Calculations on Ag<sub>10</sub>AlAu<sub>2</sub>Sn<sub>3</sub> [Pmm2] (two solute atoms far from each other) with HISS (remark: doubtful) yield a density of states N(E) averaged over approximately E<sub>F</sub> ± 0.4 eV of 0.220 states/eV per atom.
Calculations on a neutral Cd-on-Hg antisite in Cd<sub>2</sub>HgTe<sub>4</sub>Zn [P-42m] (cell size N<sub>atoms</sub> = 32) with hybrid DFT (HSE06) yield a computed max. energy gap near E<sub>F</sub> of 1.258 eV and a computed energy gap between occupied and unoccupied states of 1.258 eV.
Calculations on Pb<sub>3</sub>Se<sub>4</sub>Sn (010) [C2/m] (8.6 Å thin film) with DFT (r2SCAN) yield an electron affinity χ of 3.46 eV.
With DFT (PBEsol), we obtain for the neutral S self-interstitial in Cd<sub>2</sub>S<sub>3</sub>Se<sub>3</sub>Zn<sub>4</sub> [P3m1] (48-atom supercell, elemental reference states) an energy of formation of 1.50 eV.
Calculations on NbTi (110) [P4/nmm] (9.2 Å thin film) with DFT (LDA) yield a density of states N(E) averaged over approximately E<sub>F</sub> ± 0.2 eV of 1.726 states/eV per atom.
With hybrid DFT (HSE06), we obtain for GaInP<sub>2</sub> (11-20) [R-3m] (8.0 Å thin film) an average distance from each atom to its closest neighbor of 2.317 Å, a separation of the film's two opposite outermost atomic planes of 6.804 Å and a closest atom–atom distance of 2.176 Å.
With DFT (PBEsol), we obtain for Mn<sub>2</sub>Sb<sub>2</sub>Sr [P-3m1] a largest atomic spin magnetic moment of 3.768 μB.
With hybrid DFT (HSE06), we obtain for the (110) surface of MnFe2Ga [Fm-3m] (7.9 Å film) (remark: not the ground state) a magnetic moment per atom of 2.21 μ_B/atom.